Simulation summary

| formula | case | theory | remark | result |
|---|---|---|---|---|
| Hf2Si2O5N2 (amorphous) | reaction Hf-O + HCl → Hf-Cl + H-O of one molecule with one Hf-O bond, at one 2.22 Å bond picked as typical, with the attacked Hf bonded to 4 O and 2 N, and the leaving O to 1 Si and 2 Hf at angles of 93° and 135° to the bond, in the product | r²SCAN+rVV10 | a learned potential made the glass; other bonds change too; the molecule splits at another bond first | internuclear distance r between the attacked hafnium and the leaving oxygen 2.84 Å; separation between the Hf under attack and the incoming molecule's Cl 2.63 Å; r(Cl_mol···H_transferred) 4.55 Å; distance d(O–H) between the leaving and transferred atoms 1.01 Å |
| HfAl2O5 (amorphous) | reaction Hf-O + H2 → Hf-H + H-O of one molecule with one Hf-O bond, at a 2.11 Å Hf–O bond taken as representative, attacked Hf coordinated to 8 O, leaving O to 2 Al and 1 Hf at angles of 106° and 113° to the bond, IS with the molecule adjacent | r²SCAN+rVV10 | a learned potential made the glass; other bonds change too | internuclear distance r between the attacked hafnium and the leaving oxygen 2.11 Å; d(Hf–H) between the attacked atom and the attacking atom from the molecule 2.13 Å; internuclear distance r between the attacking and transferred H atoms of the molecule 0.77 Å; distance d(O–H) between the leaving and transferred atoms 2.98 Å |